Calculations on the reaction AlMe3 → AlMe2* + Me* (dissociative adsorption) on pristine GaAs(110) surface (1.35 nm² cell) with r2SCAN+rVV10 yield a d(Al–As) at the TS (bond formed) of 2.44 Å, a d(C–Ga) at the TS (bond formed) of 2.03 Å, a TS bond length of the Al–C bond that is cleaved of 2.63 Å and a lower bound on the imaginary frequency of the transition state of 48 cm⁻¹. Calculations on the reaction AlMe3 → AlMe2* + Me* (dissociative adsorption) on bare InAs(110) (1.57 nm² cell) with r2SCAN+rVV10 yield a d(Al–As) at the TS (bond formed) of 2.42 Å, a d(C–In) at the TS (bond formed) of 2.23 Å, a TS bond length of the Al–C bond that is cleaved of 2.81 Å and a lower bound on the imaginary frequency of the transition state of 63 cm⁻¹.